Computed values

compound, space group, method, wire-grid extinction ratio at 365 nm [dB], wire-grid transmittance at 365 nm [%]
Ba2Ir3O9, I23, "Meep, on r2SCAN", 8.4, 74